Simulation summary

At the r2SCAN+rVV10 level, CsRbAgAs in P2₁/m, no. 11 shows an occupation n_5p per Cs atom of 6.0, a cesium 5p band centre (filled states only, valence band top at zero) of -9.65 eV, an occupation n_4p per Rb atom of 6.0, a rubidium 4p band centre (filled states only, valence band top at zero) of -12.13 eV, an occupation n_4d per Ag atom of 9.8 and a silver 4d band centre (filled states only, valence band top at zero) of -4.01 eV.
At the r2SCAN meta-GGA level, CeNi₃In₆ in Pmmn, no. 59 shows an average net Bader charge per Ce atom of 1.37 e, an average net Bader charge per Ni atom of -0.52 e and an average net Bader charge per In atom of 0.03 e.